- Ni, (Re_Ni–V_Ni) defect complex, in the lowest-lying minimum on its diffusion path: RPBE on-site magnetic moment of the solute 0.1 Bohr magnetons, change in total magnetic moment due to the defect -2.9 Bohr magnetons